When Al2Au2Sm (space group No. 129) is calculated with r²SCAN, the ⟨q_Bader⟩(Sm) is 1.63 e, the ⟨q_Bader⟩(Au) is -2.49 e and the ⟨q_Bader⟩(Al) is 1.67 e. When CuFeSb (space group No. 129) is calculated with r²SCAN, the ⟨q_Bader⟩(Fe) is 0.28 e, the ⟨q_Bader⟩(Cu) is -0.11 e and the ⟨q_Bader⟩(Sb) is -0.18 e.